hybrid DFT (HSE06) run on tin sesquioxide (space group R-3) finished: calculated band gap = 3.22 eV
r2SCAN+U run on BaMn6O12 (space group C2/m) finished: calculated band gap = 0.87 eV
DFT (r2SCAN) run on Ti3CN2 (space group Immm) finished: volume = 9.7 Å³ per atom
r2SCAN+rVV10 run on Sn6S5 (space group C2/m), (1 1 -1) facet finished: surface energy = 0.25 J/m²
r2SCAN+rVV10 run on cesium zinc phosphate (space group Pnma) finished: density = 4.26 g/cm³, energy above competing phases = 15 meV/atom, cohesive energy = 4.83 eV/atom
r2SCAN with independent particles and HSE06's gap, where absorption reaches 1 per μm run on antimony sulfide (space group Pnma) finished: photon energy at which absorption reaches 1 per μm = 1.88 eV
hybrid DFT (HSE06) run on BaRh2Si9 (space group C2/c) finished: calculated least direct gap = 0.54 eV
r2SCAN+U run on MgNi4O8 (space group Imm2) finished: largest atomic moment = 0.99 μB, magnetisation = 0.18 T, lead of parallel spins over the best other order = 4 meV per magnetic atom
hybrid DFT (HSE06) run on HfZr2N4 (space group Cmcm) finished: calculated band gap = 0.75 eV
DFT (r2SCAN) run on Sr2Sn (space group Pnma) finished: density = 4.25 g/cm³, energy above competing phases = -65 meV/atom, cohesive energy = 3.04 eV/atom [experiment: density 4.29 g/cm³ (NiSiTi type, X-ray diffraction)]
r2SCAN+rVV10 run on Ba3BiO (space group Pm-3m) finished: bulk modulus = 44 GPa
r2SCAN+U run on NiTaO3 (space group P-1) finished: formation energy = -2.23 eV per atom